First-principles data

We ran r2SCAN on MgHfPtCu (No. 216) and found that its ε″ (interband, 3 eV) is 9.3 and its ε″ (interband, 5 eV) is 10.
We ran r2SCAN on LuCu4Al8 (No. 139) and found that its ε″ (interband, 0.5 eV) is 81, its ε″ (interband, 0.75 eV) is 78, its ε″ (interband, 1 eV) is 59, its ε″ (interband, 1.25 eV) is 52, its ε″ (interband, 1.5 eV) is 42 and its ε″ (interband, 2 eV) is 34.
We ran r2SCAN on V5Ru3 (No. 65) and found that its ε″ (interband, 0.5 eV) is 85, its ε″ (interband, 0.75 eV) is 64, its ε″ (interband, 1 eV) is 52, its ε″ (interband, 1.25 eV) is 56, its ε″ (interband, 1.5 eV) is 45 and its ε″ (interband, 2 eV) is 33.
When Y4GePTe2 (No. 10) is calculated with r²SCAN+rVV10, the ε″ (interband, 0.5 eV) is 2.2, the ε″ (interband, 0.75 eV) is 0.58, the ε″ (interband, 1 eV) is 0.84, the ε″ (interband, 1.25 eV) is 2.5, the ε″ (interband, 1.5 eV) is 6.3 and the ε″ (interband, 2 eV) is 8.9.
When RhInGa2 (No. 63) is calculated with r2SCAN, the ε″ (interband, 3 eV) is 21 and the ε″ (interband, 5 eV) is 9.6.
We ran r2SCAN on LaNi5Ge3 (Cmcm) and found that its ε″ (interband, 0.5 eV) is 78, its ε″ (interband, 0.75 eV) is 53, its ε″ (interband, 1 eV) is 40, its ε″ (interband, 1.25 eV) is 30, its ε″ (interband, 1.5 eV) is 25 and its ε″ (interband, 2 eV) is 17.
We ran r2SCAN on Sc3RuPt2Ge3 (No. 38) and found that its ε″ (interband, 3 eV) is 15 and its ε″ (interband, 5 eV) is 10.
When CaMgPd6 (No. 123) is calculated with r2SCAN, the ε″ (interband, 3 eV) is 12 and the ε″ (interband, 5 eV) is 5.3.